Computed values

Crystal; Symmetry; Functional; Remark; E_form [eV atom⁻¹]
HfCoNiSi2; I-4m2; PBE; doubtful: it includes the strain energy of another functional's geometry; -0.73
ordered Sn0.25Si0.75O2; C2; r²SCAN; doubtful: it includes the strain energy of another functional's geometry; -2.55
LaYGa2S6; P4/mmm; PBE; doubtful: it includes the strain energy of another functional's geometry; -0.91
WReS4; P-6m2; PBE; doubtful: it includes the strain energy of another functional's geometry; -0.56
Ti2NbN3; P-3m1; r²SCAN; doubtful: it includes the strain energy of another functional's geometry; -1.71
Mg2Bi; I4/mmm; SevenNet-l3i5 (machine-learned potential); -; -0.03
AgAu2In; F-43m; MACE-MPA-0 (machine-learned potential); -; -0.09
ordered GaTe0.25Se0.5S0.25; P3m1; PET-OMat-S+D3(BJ) (machine-learned potential); -; -0.50